Simulation summary

We ran r2SCAN+rVV10 on the (100) surface of Ag₈AuPt₂ (C2/m) (d_slab = 21.0 Å) (remark: doubtful: it includes the strain energy of another functional's geometry) and found that its surface energy is 1.90 J/m2.
When BiCu₃Se₄ (Pmm2) is calculated with PET-OMAD-S (machine-learned potential), the volume is 22.8 Å³/atom.
We ran r²SCAN on GaMg₂Rh (P6₃/mmc) and found that its lattice constant a is 4.322 Å and its lattice constant c is 8.641 Å.
When Cl₅FeTl₃ (Fmmm) is calculated with PBEsol+DMFT, the largest lasting moment of a d shell in the paramagnet is 3.830 μB and the largest instantaneous moment of a d shell is 3.853 μB.